PET-OMat-S (machine-learned potential) run on FeGe2 (space group I4/mcm), (100) surface, 8.7 Å film finished: specific surface energy = 1.17 J m⁻²
hybrid DFT (HSE06) run on Au3Sb2 (010) (space group Pbam), film thickness 16.8 Å (remark: doubtful: it includes the strain energy of another functional's geometry) finished: specific surface energy = 0.40 J m⁻²
hybrid DFT (HSE06) run on Zr3NbN4 (11-20) (space group R-3m), film thickness 8.0 Å (remark: doubtful: it includes the strain energy of another functional's geometry) finished: specific surface energy = 2.76 J m⁻²
MACE-MPA-0 (machine-learned potential) run on CaCo4As2 (001) (space group P42/mnm), film thickness 9.0 Å finished: specific surface energy = 1.56 J m⁻²